formula; space group; case; functional; surface energy γ [J/m2]
Ag2Cu3; P4/mmm; (100) surface, 9.8 Å film; DFT (PBEsol); 1.50